r2SCAN+rVV10 run on α-In2Se3-type GaInSSe2 monolayer, atomic planes Se/Ga/S/In/Se from bottom to top, the polar form is the one with its fourfold metal below, uniform polarization reversal at fixed lattice, at the transition state (remark: not checked against measurements) finished: longest In–Se bond length (4-fold coordinated In) = 2.61 angstrom
r2SCAN+rVV10 run on α-In2Se3-type In2S2Se monolayer ordered S-In-Se-In-S upward, transition state of coherent polarization reversal at fixed lattice (remark: not checked against measurements) finished: longest In–Se bond length (6-fold coordinated In) = 2.99 angstrom